Simulation summary

crystal; symmetry; system; theory; remark; result
GaTaZrC; P-3m1, no. 164; -; LAK; doubtful: it includes the strain energy of another functional's geometry; formation energy per atom -0.7 eV per atom
C2As2F12N2Te4; P21/c, no. 14; under 1 GPa pressure; HSE06+D3(BJ); doubtful; effective mass of electrons 2.15 m_e